Calculated properties

TeSe2 [C2], at 600 K; r2SCAN+rVV10; median speed of heat-carrying phonons along the highest-κ direction: 1.6 km/s; median relaxation time of heat-carrying phonons along the highest-κ direction: 4.6 ps